First-principles data

When Mn3Ni12As [Im-3m] is calculated with DFT (r2SCAN), the ΔH$_f$ is -0.19 eV per atom.
When a neutral Ti vacancy (V$_\text{Ti}$) in Ti$_6$AlSi [P$\bar{6}$m2, no. 187] is calculated with DFT (r2SCAN), the change in net spin moment caused by a single vacancy is 1 μB.
When Pd$_{13}$Al$_2$ [P$\bar{1}$, no. 2] is calculated with DFT-PBEsol, the density is 11.06 g/cc, the energy above the lowest-energy combination of other phases is 13 meV/atom and the density of states at the Fermi level is 1.15 per eV per atom.
We ran DFT (r2SCAN) on the (103) surface of Ba2Nd2Cu2Ti2O11 [P4/mmm] (remark: may be polar) and found that its surface formation energy is 1.18 J/m².